formula; space group; system; functional; remark; result
AlCpCl adsorbed on Al/Co-terminated CoAl(110); -; -; RPBE//rev-vdW-DF2; the same calculation in rev-vdW-DF2 missed its lab check; formation energy referenced to solid Al and gas-phase CH4, HCl and H2 4.01 eV
monoclinic HfO2; P2_1/c; W_Hf–O_i complex, charge-state-specific ground-state geometry; DD-r2SCAN; not checked against measurements; "relaxation volume at charge -1, Fermi level at the top of the valence band -2.6 Å^3; relaxation volume ΔV_rel of the -1 charge state, Fermi energy at the conduction band edge -3.9 Å^3"